First-principles data

formula	space group	system	theory	remark	result	measured
Si–N bond cleavage in Si(NH2)2F-N(SiH3)2 (silicon nitride cluster model) via acid hydrolysis with aqueous H3O⁺	-	explicit solvation by 3 further H2O, 1 mol dm⁻³ etchant, by an associative mechanism	LC-ωPBE-D3(BJ)/SMD//B3LYP-D4	this method missed its lab check; probably overstates the barrier, as another protonated group would leave first; ωB97M-V's Si-N barriers are far below those from measured etch rates	Gibbs energy of activation at 25 °C taken as the largest increase from the reactants or any preceding minimum 42.6 kJ/mol; base-10 logarithm of the per-bond Eyring rate in s⁻¹ at 25 °C and an etchant concentration of 1 mol L⁻¹ 5.3	-
a-HfO2	-	reaction Hf-O + H2 → Hf-H + H-O of one molecule with one Hf-O bond, reaction at one typical 2 Å bond, where the attacked Hf has 5 O ligands and the departing O binds 4 Hf at 102°, 108° and 123° to that bond	PBE0-D3(BJ) on r2SCAN+rVV10 geometries	a learned potential made the glass; the attacked bond doesn't fully break	calculated HOMO–LUMO gap of the product cell at Γ 5.86 eV	-
VSi2(11-20)	P6_222	outer planes as cut: VSi2/V2Si2/Si2/VSi2 at depths of 0.0/1.1/1.2/2.3 Å	rev-vdW-DF2	not checked against measurements	work function Φ 4.55 eV	VSi2 (P6222): work function = 3.2 eV (298 K)
InN	P6_3mc	Ti_In at the (0001) I1 stacking fault, q = +1	HSE06 on r2SCAN geometries	not checked against measurements	dopant segregation energy at the site closest to the fault plane, taken from the side of the polar fault with the lower dopant energy, negative values meaning segregation is favored 0.048 eV; minimum segregation energy over sites near the planar fault, for the side of the polar fault on which the defect has the lower energy, negative if bound to the fault 0.001 eV	-
ZnO (P63mc) at a doping level of 1.2×10²¹ cm⁻³ (2.78% substitution of O by I)	-	neutral dopants arranged periodically, fixed undoped r2SCAN cell, without spin-orbit interaction	TASK on r2SCAN geometries	the same calculation in HSE06 missed its lab check	calculated change in Eg with doping (host-like valence edge to host-like conduction edge) -0.058 eV	-
amorphous SiO2 surface with a coverage of 4.1 OH/nm²	-	etch step (*O)SiCl3 + HF(g) → *OH + SiCl3F(g) (HF breaking the last Si-O back bond; once the site has reacted with 2 HCl), at the Si atom initially bonded to one O (1.61 Å) and three Cl (2.01, 2.03, 2.04 Å), 1.61 Å bond cleaved, 1.45 nm² surface cell	RPBE//r2SCAN+rVV10	not checked against measurements; a better way to the gas may need less; one patch of a glass that a learned potential made; one site of one small amorphous model; the surface is metastable, as it has a lower form	E_des of the gaseous product -0.16 eV	-
isolated neutral Si–Ca diatomic system	-	lowest state identified, spin-unrestricted SCF	scalar-relativistic r2SCAN	-	spin-squared expectation value ⟨S²⟩ at 1 Å 0.00; spin-squared expectation value ⟨S²⟩ at 1.1 Å 0.00; spin-squared expectation value ⟨S²⟩ at 1.2 Å 0.00; spin-squared expectation value ⟨S²⟩ at 1.3 Å 0.00; spin-squared expectation value ⟨S²⟩ at 1.4 Å 0.00; spin-squared expectation value ⟨S²⟩ at 1.5 Å 0.00	-
interstitial Cl in amorphous In-Ga-Zn oxide (In:Ga:Zn = 5:1:3)	-	at a site where it rests at charge -1 as a chloride ion, with Cl bonded to In at 2.38 Å, Zn at 2.50 Å, Ga at 2.67 Å, Fermi level at the conduction band minimum, against ½Cl2	DD-PBE0	a learned potential made the glass; not checked against measurements; one site in one model	defect formation energy E^f[X^q] for q = -1 -0.78 eV	-
the gas-phase ion-pair formation e⁻ + Ge2H6 → GeH2(GeH3)⁺ + H⁻ + e⁻	-	-	ωB97M-V//ωB97X-D3(BJ)	not checked against measurements	0 K thermochemical threshold energy 10.06 eV	-
InGaZnO4	P2/m	F substituting for O (FO), ordered cations, ground-state configuration in each charge state	HSE	not checked against measurements	change in charged-state formation energy at EF = VBM, q = +1, hydrostatic ΔV/V = -1.5% 69 meV; change in charged-state formation energy at EF = VBM, q = +1, hydrostatic ΔV/V = +1.5% -72 meV; E_form(ε_biax = -2%) − E_form(ε_biax = 0), (001) plane, q = +1, EF = EV -104 meV; E_form(ε_biax = +2%) − E_form(ε_biax = 0), (001) plane, q = +1, EF = EV 87 meV; change in defect formation energy at -1% strain under uniaxial stress along [100], charge state +1, Fermi level at the VBM -8 meV; change in defect formation energy at +1% strain under uniaxial stress along [100], charge state +1, Fermi level at the VBM 7 meV	-
V_O near the a-Al2O3/a-SiO2 interface	-	0.6 Å into the amorphous Al2O3 from interface 1, total charge 0, reaction: the O vacancy + H2 → 2 H on its cations	r2SCAN + harmonic transition-state theory	one path at one site in one model; only H's modes are counted; no tunnelling; not checked against measurements	KIE (kH/kD) of the forward reaction at 125 °C 2.1; KIE (kH/kD) of the forward reaction at 400 °C 2.0; reverse H/D kinetic isotope effect at 125 °C 2.5; reverse H/D kinetic isotope effect at 400 °C 1.8	-
the gas-phase dissociative ionization e⁻ + Zr(MeCp)Me → ZrMe⁺ + MeCp + 2 e⁻	-	-	r2SCAN-D4//ωB97X-D3(BJ)	not checked against measurements	0 K thermochemical threshold energy 10.54 eV	-
Al on Ta's site in a stack of amorphous HfO2 between TaN(001) electrodes	-	outermost electrode layer at interface 1, site coordinated by 5 N + 1 O, 8.0×10¹³ cm⁻²	r²SCAN	one site in one model; not checked against measurements	formation energy at the electrode's Fermi level (against fcc Al and bcc Ta) -0.32 eV	-
amorphous In-Ga-Zn-O (In:Ga:Zn = 1:3:6)	-	O atom (neighbours Zn at 1.89 Å (which has 4 O), In at 2.03 Å (4 O), In at 2.06 Å (6 O); 3.86 Å from the defect) at an O vacancy (charge +1; the missing O was bonded to 1 In, 1 Ga and 1 Zn; nearest metals In at 2.1 Å, Ga at 2.2 Å, Zn at 2.4 Å, Zn at 3.2 Å and Ga at 3.2 Å)	r²SCAN	a learned potential made the glass; it may ionize in a larger cell; this form is never the stable one in HSE06	s contribution to the local spin moment in the PAW sphere 0.004 electrons; p component of the local spin magnetization in the PAW sphere 0.038 electrons	-
Y-doped wurtzite ZnO with Y on 8.33% of cation sites and charge-compensating vacancies on 4.17% of cation sites	-	no applied stress, one SQS realization with cell contents Zn42Y4O48, uniformly poled (one domain)	HSE	the same calculation in r2SCAN+rVV10 missed its lab check; uncertain, as one strain is very soft	piezoelectric strain constant d31 -5.4 pm/V; piezoelectric strain constant d15 -15.5 pm/V	-
gaseous Ga(hfac)⁻	-	doublet, anion of: (hexafluoroacetylacetonato)gallium	ωB97X-D3(BJ)	-	E_ZPE 1.753 eV	-
oxidative-addition channel of the gas-phase Ir(acac)(CO)2 + HCl reaction leading to IrH(acac)Cl(CO)2	-	acac: acetylacetonate	transition-state theory with Eckart tunneling on r2SCAN-D4//ωB97X-D3(BJ)	the same calculation in ωB97M-V missed its lab check on rates; may be far slower at low pressure	decadic logarithm of the reaction rate constant in cm³ per molecule per second at 100 °C in the high-pressure limit -21.0; decadic logarithm of the reaction rate constant in cm³ per molecule per second at 200 °C in the high-pressure limit -19.3; decadic logarithm of the reaction rate constant in cm³ per molecule per second at 300 °C in the high-pressure limit -18.2; decadic logarithm of the reaction rate constant in cm³ per molecule per second at 400 °C in the high-pressure limit -17.4	-
bixbyite In2O3	Ia-3	indium–oxygen divacancy (VIn–VO), charge 0, spin 1/2, on the In site with 6 O at a mean 2.19 Å, about C1 symmetry, nucleus: In with 6 O at 2.13 to 2.25 Å, 2.25 Å from the atom with the most spin	r2SCAN on HSE06 geometries	this charge is never the stable one; the sign means little, as η is near 1	CQ(¹¹⁵In) 156 MHz	-
the gas-phase protolysis SiH2Cl2 + (CH3)2NNH2 → SiHCl2NHN(CH3)2 + H2	-	-	CCSD(T)//ωB97X-D3(BJ)	-	enthalpy change from reactants to products at 298 K -68.0 kJ/mol	-
Ag adatom on a freestanding 2H-MoSe2 monolayer	-	-	r2SCAN+rVV10 + spin-orbit coupling	such values missed their lab check	(1+/0) charge transition level above the VBM 0.61 eV; (1+/0) charge transition level below the CBM 0.85 eV; (+1/0) charge transition level relative to the vacuum level -4.87 eV; (0/1-) charge transition level above the VBM 1.70 eV; (0/1-) charge transition level below the CBM -0.24 eV; (0/-1) charge transition level relative to the vacuum level -3.78 eV	-
amorphous In-Ga-Zn-O (In:Ga:Zn = 1:4:1)	-	In atom (with a share of the trapped electrons; neighbours O at 2.09, 2.14, 2.24, 2.31 and 2.59 Å; nearest metal In at 2.82 Å; 3.92 Å from the defect) at interstitial H (charge -1; as a hydroxyl; nearest metals Ga at 2.4 Å, Ga at 2.5 Å, In at 2.6 Å, Ga at 2.7 Å and In at 2.9 Å)	r²SCAN	such values missed their lab check, which had only other elements; a learned potential made the glass; metals trap two of the electrons, and in HSE06 such forms are almost never as stable as charge +1; includes a lasting rearrangement of the glass; the sign means little, as η is near 1	indium-115 quadrupolar coupling C_Q 171 MHz; electric-field-gradient (EFG) asymmetry η 0.93	-
amorphous In-Ga oxide (In:Ga = 1:2)	-	O atom (neighbours Ga at 1.96 Å (which has 6 O), Ga at 1.98 Å (5 O), In at 2.18 Å (6 O), In at 2.26 Å (5 O)), defect-free, quenched sample 1	r²SCAN	not checked against measurements; a learned potential made the glass	initial-state O 1s binding energy relative to the average for oxygen in the defect-free film 0.26 eV	-
Al(CH2CHCH2)I2(a) → AlI2(a) + CH2CHCH2(a), RhAl(110), Al/Rh termination	-	-	harmonic transition-state theory on rev-vdW-DF2	this method missed its lab check on barriers; a pose with a barely broken bond is lower	common logarithm of the rate constant of the back reaction in s⁻¹ per site, at 300 °C and unit coverages 4.7	-
diamond cubic Si	-	Ca at a substitutional site (CaSi), defect charge +1, spin moment 1 μB, off-site Ca configuration, scattering by free carriers excluded	r2SCAN + T-matrix and Boltzmann transport	this method missed its lab check on dopants that give free carriers; leaves out scattering by the defect's spin or reorientation; rough, as it's largely extrapolated to long waves; rough, as its spin state depends on the k-points; rough, as an atom is too loosely held to be harmonic; its structure depends on the supercell's size	lattice thermal conductivity at room temperature for a defect concentration of 1 × 10²¹ cm⁻³ 12.3 W m-1 K-1	-